Task: estimate the HSE06 hybrid DFT result for Ti on Al's site next to interstitial H in wurtzite AlN in P63mc (charge -1, spin 1/2, about Cs symmetry, nucleus: Al with 4 N at 1.86 to 1.90 Å, 3.13 Å from the atom with the most spin) (remark: the isotropic part lacks core polarization).
Answer: aluminum-27 A-tensor principal value closest to zero 16.8 MHz, intermediate-magnitude principal component of A(²⁷Al) 17.7 MHz and aluminum-27 A-tensor principal value with the largest magnitude 19.3 MHz

Q: What does HSE06 hybrid DFT give for a substitutional Na impurity at the Al site in sapphire (alumina) (charge 0, spin 1, about C1 symmetry, nucleus: Al with 6 O at 1.83 to 2.00 Å, 1.86 Å from the atom with the most spin, mean of 2 alike) (remark: the isotropic part lacks core polarization)?
A: The aluminum-27 A-tensor principal value closest to zero is -7.33 MHz, the intermediate-magnitude principal component of A(²⁷Al) is -8.67 MHz and the aluminum-27 A-tensor principal value with the largest magnitude is -9.00 MHz.